Computed values

Au3Cu2 (space group R-3m) by HISS => N(E) within ~0.2 eV of E_F 0.223 states/eV per atom